Computed values

HSE gives lead at the gallium position (site 3 of 3) in Al4Ga3P7 in R3m, rhombohedral (1 in every 9 substituted) (remark: doubtful) a net magnetic moment of the simulation cell (spin only) of 1 Bohr magnetons. PBE+D3(BJ) predicts that zinc at the gold position (4-fold site) in β-AuSe (1 in every 16 substituted) has a length of lattice vector a of 7.644 Å, a lattice parameter b of 3.744 Å, a lattice constant c of 6.507 Å, a mean dopant–neighbour distance over the 4 closest atoms of 2.528 Å and a volume change per atom of -1.611 %. GGA-PBE predicts that NbTaAl2O8 in P1, triclinic has a length of lattice vector a of 3.801 Å, a lattice parameter b of 6.417 Å and a lattice constant c of 6.523 Å. GGA-PBE predicts that MgPb in Pmma has a theoretical electronic band gap of 0.00 eV.